Simulation summary

compound & symmetry & case & theory & remark & result \\
\hline
aqueous-phase reaction of NH2O⁻ with Si(SiH3)2F-SiH3 (Si cluster model) that breaks the Si-Si bond & - & 1 M etchant, 3 more waters treated explicitly, associative channel, distinct from the lowest-lying path found & r²SCAN-D4/SMD//B3LYP-D4 & this method missed its lab check; rough, as a constrained structure stands in for a saddle & Gibbs energy barrier at 25 °C (largest rise from the reactants or any minimum reached first) 81.6 kJ/mol \\
AlH3(N(CH3)3) adsorbed on Al-terminated Al3Ta(110) precovered with 17.9 Ta per nm² & - & 1.4 nm² surface supercell & rev-vdW-DF2 & a bond is so stretched that an adsorbate may be little more than its pieces; an adsorbed state may be short-lived; it may split as it lands & net Bader charge on the adsorbate -0.59 e; work function change on adsorption -0.94 eV; highest harmonic wavenumber of the adsorbate 3051 cm-1 \\
clean hexagonal La2O3(0001) slab & - & ordered monolayer of the amine C4H11N (R-NH2 → RNH2*, R = butyl), Γ = 2.99 molecules nm⁻², 2/cell & optB88-vdW on rev-vdW-DF2 geometries & this kind of calculation missed its lab check; such changes were mostly too negative & change in work function on coating (the step in the vacuum level, with no band bending) -1.18 eV \\
interstitial H in amorphous In-Sb oxide (In:Sb = 5:1) & - & charge +1, as a hydroxyl whose O is bonded to In at 2.16 Å, In at 2.19 Å, In at 2.32 Å, with the next O 1.79 Å from H & r²SCAN & a learned potential made the glass; this method's wavenumbers just missed their lab check & harmonic O-H stretch wavenumber 3253 cm-1; O-H bond length 0.990 Å; Bader charge of H 0.62 e \\
zinc-blende GaAs & F-43m & Ti(Ga), charge -1, spin 1, about Td symmetry, nucleus: As with 3 Ga at 2.42 to 2.43 Å and 1 Ti at 2.54 Å, 2.54 Å from the atom with the most spin, mean of 4 alike & HSE & the isotropic part lacks core polarization; in a test radical the isotropic part was over 25% off the all-electron value & isotropic ⁷⁵As hyperfine coupling a -45.9 MHz; axial ⁷⁵As hyperfine coupling b (A∥ = a + 2b) -1.59 MHz \\
complex of one nitrogen vacancy and 2 fluorine atoms near the interface of HfO2 on GaN(0001) & - & 1.5 Å inside GaN from interface 1, HfO2/GaN on the (0001) Ga face & HISS & one site in one model; the defect moves or rebonds away from this site; includes a wider rearrangement of the stack; not checked against measurements & binding energy (positive if bound) relative to 2 free F atoms (charge +1 before and after) 8.91 eV; binding energy (positive if bound) relative to 2 free F atoms (Fermi level at the VBM of GaN) 4.96 eV; binding energy (positive if bound) relative to 2 free F atoms (Fermi level at mid-gap of GaN) 8.91 eV; binding energy (positive if bound) relative to 2 free F atoms (Fermi level at the CBM of GaN) 9.06 eV \\
acetylacetone (enol) adsorbed on hydroxylated tetragonal SrTiO3(001), SrO-ended, with 3.3 OH that bridge two Sr and 3.3 lattice OH per nm² & - & adsorbed without dissociation, 0.83/nm² & rev-vdW-DF2//r²SCAN+rVV10 & not checked against measurements; the real surface's reconstruction is left out; the surface is metastable, as it has a lower form; at best metastable, as a reacted form is lower in r2SCAN+rVV10; a bond of the surface opens & adsorption energy (negative if bound) -1.08 eV \\
amorphous-phase HfF4 & - & reaction Hf* + 4 F* + 4 HNMe2(g) → Hf vacancy + Hf(NMe2)4(g) + 4 HF(g) at a top Hf atom (originally bonded to 6 F), surface unit cell of 1.39 nm² & rev-vdW-DF2//r²SCAN+rVV10 & r2SCAN+rVV10 missed its lab check on which materials etch; one site of one small amorphous model & overall reaction energy per atom removed 6.79 eV \\
wurtzite AlN & - & Ti(Al)–Zn(Al) complex, net charge -1, electron spin 1/2, roughly Cs local symmetry & r²SCAN on HSE06 geometries & - & net spin on all the Al atoms 0.06 electrons; net spin on all the N atoms 0.08 electrons; net spin on all the Ti atoms 0.85 electrons; net spin on all the Zn atoms 0.00 electrons \\
magnesium- and titanium-codoped wurtzite AlN, with 8.33% and 8.33% of cation sites occupied, respectively & - & biaxially strained (+2%) (0001) film, single Al40Mg4Ti4N48 SQS, coherent polarization reversal through the layered hexagonal phase & DFT-LDA & not checked against measurements & switching barrier 148.1 meV per formula unit; energy of the reversed state relative to the start, with the dopants left in place 5.1 meV per formula unit; spontaneous polarization (half the charge switched along c) 117.8 μC/cm² \\
hydrolysis of the Si-P bond of SiF3-PH2 (a cluster model of phosphorus-doped silicon) in aqueous solution & - & 3 additional explicit water molecules, pure water, associative mechanism & LC-ωPBE-D3(BJ)/SMD//B3LYP-D4 & this method missed its lab check; the change with temperature is unreliable & log10 of the Eyring rate per bond in s⁻¹ (80 °C, in pure water) 6.8; log10 of the Eyring rate per bond in s⁻¹ (160 °C, in pure water) 6.3 \\
bare Cu(100) & - & surface Cu atom (bonded to 8 Cu, and to B and Cl of the adsorbate; 0.1 Å above the adsorbate-free surface's top heavy atom; one of 2 alike) beside intact adsorbed BCl3, coverage 0.99 per nm² & r²SCAN ΔSCF on r²SCAN+rVV10 geometries & its lab check passed, but had no case like this & core-level Cu 2p3/2 binding energy (from the Fermi level, calibrated to one measured line) 932.77 eV; core-level Cu 2p3/2 binding-energy shift (relative to the substrate's own line) -0.03 eV; initial-state part of the Cu 2p3/2 shift (relative to the substrate's own line) -0.04 eV; final-state (screening) part of the Cu 2p3/2 shift (relative to the substrate's own line) 0.01 eV \\
unmodified nickel (111) & - & ordered monolayer of the amine C8H19N (R-NH2 → RNH2*, R = octyl), Γ = 5.5 molecules nm⁻², 2/cell & r²SCAN+rVV10 on rev-vdW-DF2 geometries & not checked against measurements & work function of the uncoated surface 5.02 eV \\
reaction Al(dmap)(CH3)2* → Al(CH3)2* + dmap* on Al/Cu-terminated θ-CuAl2(101) & - & dmap: 1-dimethylamino-2-propoxide & RPBE//rev-vdW-DF2 & this method puts whole depositions too far uphill & reaction energy (each species adsorbed separately) 0.30 eV \\
polar orthorhombic (Pca21) ZrO2 with Ga on 12.5% of the cation sites and compensating vacancies on 3.12% of the O sites & - & clamped to the polar phase's (111) plane at +2% biaxial strain, in its own lowest orientation, one quasi-random Zr28Ga4O62 cell & r²SCAN+rVV10 & the best-oriented polar phase is strongly distorted & volume per cation site 34.32 Å³; mean in-plane stress (positive if tensile) 4.5 GPa \\
second transition state in the aqueous cleavage of the Si-B bond of SiF3-BH3⁻ (a cluster model of boron-doped silicon) by F⁻ & - & 3 further explicit waters, etchant at 1 mol/L, associative path; at this point: H transfer & B3LYP-D4/C-PCM & continuum solvation is poor at so high a charge & Si-B distance (bond to the leaving group) 2.050 Å; magnitude of the imaginary frequency 1098 cm-1 \\
F-covered Ru(10-10) (1.1 F atoms per nm² on the terrace) & - & etch step *RuO3 + *F → RuO3F(g) (the Ru is an adatom, and takes F from the terrace), surface unit cell of 0.92 nm² & rev-vdW-DF2//r²SCAN+rVV10 & not checked against measurements; its electronic state is in doubt; r2SCAN+rVV10's magnetism here may be an artefact; the open-shell product is less sure & overall barrier (largest rise from any state to a later one, desorption included) 7.24 eV \\
gaseous Si(iBu)F3 & - & name: trifluoro(isobutyl)silane & binary-encounter-Bethe (BEB) theory on G0W0 levels//ωB97X-D3(BJ) & not checked against measurements & electron-impact ionization rate coefficient (Maxwellian electrons, kT = 2 eV) 1.3e-16 m³/s; electron-impact ionization rate coefficient (Maxwellian electrons, kT = 3 eV) 1.5e-15 m³/s; electron-impact ionization rate coefficient (Maxwellian electrons, kT = 5 eV) 1.4e-14 m³/s; electron-impact ionization rate coefficient (Maxwellian electrons, kT = 10 eV) 9e-14 m³/s \\
CrSi2 & P6222 & C40 structure, in tension along [2-1-10], other stresses relaxed & r²SCAN & - & transverse strain (perpendicular to the load and to [0001], at 15% tensile strain) -0.2 %; transverse strain (perpendicular to the load and to [0001], at 17.5% tensile strain) -0.1 %; transverse strain (perpendicular to the load and to [0001], at 20% tensile strain) 0.1 %; transverse strain (perpendicular to the load and to [0001], at 22.5% tensile strain) 0.5 % \\
single Co adatom on the uncovered wurtzite ZnO(10-10) surface & - & prior to any reaction with the substrate & HSE06+D3(BJ)//r²SCAN+rVV10 & the same calculation in r2SCAN+rVV10 missed its lab check & binding energy against the free atom (positive if bound) 2.02 eV \\
monoclinic HfO2 & P2_1/c & Hg(Hf), charge -1, spin 1/2, about C1 symmetry, nucleus: O with 3 Hf at 2.05 to 2.14 Å, 2.67 Å from the atom with the most spin & r²SCAN on HSE06 geometries & - & quadrupole coupling eQVzz/h of ¹⁷O -0.45 MHz; net spin on the atom (in its Voronoi cell) 0.031 electrons \\
Ge/Sn co-substituted Pca2₁ ZrO2 (Ge on 3.12% of cation sites, Sn on 3.12% of cation sites) & - & zero pressure, one Zr30GeSnO64 SQS & r²SCAN+rVV10 & not checked against measurements & Hill bulk modulus 189 GPa; Hill shear modulus 100 GPa \\
amorphous oxide of Ga and Zn in the atomic ratio 1:5 & - & Zn atom (bonded to 4 O; 3.03 Å from the defect) at interstitial H (charge -1; as H on metal; nearest metals Zn at 1.7 Å, Ga at 1.8 Å, Zn at 2.2 Å, Zn at 3.0 Å and Zn at 3.1 Å) & LAK on r²SCAN geometries & such values missed their lab check; a learned potential made the glass; usually not the lowest form at this charge & quadrupole coupling C_Q of ⁶⁷Zn 14.6 MHz \\
β-Si3N4(0001) with 6.0 OH/nm² and 6.0 NH/nm² & - & band of the Si-O stretch of OH bonded to Si (mixed with the antisymmetric Si-N stretch of NH bonded to two Si; one mode per cell) at the reacting site after the step O-H* + HfCl4 → O-HfCl3* + HCl, 1.5 nm² supercell & rev-vdW-DF2 & the product may have lower forms & mean length of the stretching bonds 1.648 Å \\
elementary step CH2C(O)CHC(O)O* + * → CHC(O)CHC(O)O* + H* on Pt(111) & - & - & r²SCAN+rVV10//rev-vdW-DF2 & not checked against measurements & reaction energy (each species adsorbed separately) 0.18 eV \\
rutile TiO2 with 1 S for O in 16 formula units & - & stress-free, space group Fmm2, the ideal rutile cell's axes a ≤ b, single domain at 0 K and fixed strain & GGA-PBEsol & the same calculation in r2SCAN+rVV10 missed its lab check; the rutile cell can't hold a distortion that may lower it; the cell is polar, so this may be a frozen ferroelectric's response; undoped rutile TiO2 comes out much too soft & permittivity between fields of ±1 MV/cm (along c) 287; polarization induced by 1 MV/cm (along c) 25.35 μC/cm²; energy density stored at 1 MV/cm (along c) 10.65 J/cm³ \\
O vacancy with added H near the interface of SiO2 on the polar faces of GaN & - & 2.5 Å inside the a-SiO2 layer, measured from interface 1 with the Ga-face (0001) of GaN & HSE & one site in one model; the defect moves or rebonds away from this site; the passivant doesn't stay bonded at the defect; not checked against measurements & binding energy (positive if bound) relative to a free H atom (charge +2 before and after) 1.82 eV; binding energy (positive if bound) relative to a free H atom (Fermi level at the VBM of GaN) 4.56 eV; binding energy (positive if bound) relative to a free H atom (Fermi level at mid-gap of GaN) 3.12 eV \\
reaction intermediate for Ti–O bond cleavage by H2PO4⁻ in the TiO2 cluster model Ti(OH)3-OTi(OH)3 in aqueous solution & - & 3 further explicit waters, etchant at 1 mol/L, a path on which the metal first binds the new group; at this point: with the bond whole and a new group other than water on the metal & ωB97M-V/SMD//B3LYP-D4 & - & Ti-O Wiberg bond order (bond to the leaving group) 0.86; intrinsic atomic orbital charge on the central Ti 1.46 e; intrinsic atomic orbital charge on the leaving O -0.73 e \\
clean 4H-SiC (11-20) & - & C atom (bonded to 2 H, O and C) of intact adsorbed EtOH, adsorbed at an areal density of 0.93/nm² & r²SCAN+rVV10 & at best metastable, as a reacted form is lower & bond length C-H 1.09 Å; bond length C-O 1.47 Å; bond length C-C 1.50 Å; height above the adsorbate-free surface's top heavy atom 2.4 Å \\
clean β-Ga2O3(010) slab & - & surface O atom (bonded to 2 Ga, and to Si of the adsorbate; 0.1 Å above the adsorbate-free surface's top heavy atom) beside reacted trisilylamine (split into H8NSi3 (on Ga and O) and H (on Ga)), adsorbed at an areal density of 0.73/nm² & r²SCAN+rVV10 & the surface is metastable, as it has a lower form; other products may be lower & shortest bond length O-Ga 1.98 Å; longest bond length O-Ga 2.10 Å; bond length O-Si (to the adsorbate) 1.64 Å \\
amorphous oxide of Ga and Zn in the atomic ratio 2:1 & - & O atom (bonded to 2 Ga and 1 Zn; 2.53 Å from the defect) at an O vacancy (charge +2; the missing O was bonded to 3 Ga; nearest metals Ga at 2.7 Å, Ga at 2.7 Å, Ga at 3.3 Å, Zn at 3.3 Å and Ga at 3.3 Å) & HSE06 on r²SCAN geometries & such values missed their lab check; a learned potential made the glass & quadrupole coupling C_Q of ¹⁷O 4.13 MHz \\
Si(100)-(2×1) bearing one H on each dimer atom, 6.8 per nm² of these then exchanged for F & - & one impact of a neutral 25 eV Ar atom, polar angle 0°, aim 0.1 Å from highest Si, trajectory clearing F at 1.5 Å above the top by 0.59 Å and Si at the top by 0.10 Å, T_slab = 0 K & RPBE on r²SCAN geometries & not checked against measurements; one trajectory, not a mean & lasting energy change (of the relaxed slab and whatever left it, at rest, over the untouched slab and the free projectile) 3.23 eV \\